Calculated properties

With r2SCAN, we obtain for La4Mn3RuSi4 (P-4m2, no. 115) a nearest neighbours (Mn–Si) of 2.47 Å, a nearest neighbours (Ru–Si) of 2.47 Å and a nearest neighbours (La–Si) of 3.12 Å.

Calculations on B2Na2O6Pt (R-3, no. 148) with r2SCAN yield a nearest neighbours (B–O) of 1.38 Å, a nearest neighbours (Pt–O) of 2.02 Å and a nearest neighbours (Na–O) of 2.27 Å.

Calculations on Cl6CoRbRu (C2, no. 5) with r2SCAN+U+rVV10 yield a nearest neighbours (Ru–Cl) of 2.34 Å, a nearest neighbours (Co–Cl) of 2.42 Å and a nearest neighbours (Rb–Cl) of 3.22 Å.

With r2SCAN+rVV10, we obtain for Na3Sr3AlP4 (P63mc) a nearest neighbours (Al–P) of 2.41 Å, a nearest neighbours (Na–P) of 2.88 Å and a nearest neighbours (Sr–P) of 3.10 Å.

With r2SCAN, we obtain for vaterite calcium carbonate (Ama2 model) a nearest neighbours (C–O) of 1.28 Å and a nearest neighbours (Ca–O) of 2.35 Å.

With r2SCAN, we obtain for Bi14WO24 (P1) a nearest neighbours (W–O) of 1.78 Å and a nearest neighbours (Bi–O) of 2.08 Å.

Calculations on Cu2InMgS4 (I-42m, no. 121) with r2SCAN yield a nearest neighbours (Cu–S) of 2.30 Å, a nearest neighbours (Mg–S) of 2.44 Å and a nearest neighbours (In–S) of 2.47 Å.

Calculations on CoSn-type InNi with r2SCAN yield a nearest neighbours (Ni–In) of 2.61 Å and a nearest neighbours (Ni–Ni) of 2.61 Å.